DFT results

compound; space group; functional; remark; energy of formation [eV per atom]
ZrVSiGe; #6; revPBE; doubtful: it includes the strain energy of another functional's geometry; -0.44
ScWPt2; #38; PBEsol; -; -0.58